| compound | symmetry | system | method | remark | result |
|---|---|---|---|---|---|
| Ga2S3 | Cm | (010) facet, 7.3 Å thin film | HSEsol | doubtful: the cells may differ in a second way, such as a distortion that only some of them made, so their differences needn't come from the stated change | ionization energy 7.07 eV |
| Mg2HfZrRh4 | P4/mmm | neutral Rh vacancy, 32-atom cell | r2SCAN meta-GGA | - | mean outward displacement of first-shell atoms from the defect site -0.036 angstrom; displacement d_max of the most displaced host atom 0.060 angstrom |